Calculated properties

Q: What does r²SCAN give for V<sub>3</sub>Mn<sub>15</sub>Fe<sub>3</sub>Si<sub>7</sub> (R3)?
A: The bulk modulus is 198 GPa.